ordered Mg0.5Zn0.5O (Pmc21), Al interstitial, chemically ordered alloy
functional: r²SCAN with HSE06 band edges
remark: a lower state may be missing; an unsure finite-size correction
zero-phonon line for hole capture in charge state +1: 2.75 eV
relaxation energy for hole capture in charge state +1: 1.02 eV
⟨ħω⟩ (h⁺ capture, initial q = +1): 50 meV
classical barrier for nonradiative hole capture in charge state +1: 0.73 eV
emission linewidth at 300 K for hole capture by the +1 charge state: 0.62 eV